DFT results

compound  system  theory  minimum Cu–Cu bond length [Å]  maximum Cu–Cu bond length [Å]  copper–fluorine bond distance to the adsorbate [Å]
clean (111) surface of copper  surface Cu atom (bonded to 9 Cu, and to F of the adsorbate; level with the adsorbate-free surface's top heavy atom; one of 3 alike) beside adsorbed atomic F, coverage 1.14 per nm²  r2SCAN+rVV10  2.46  2.63  2.07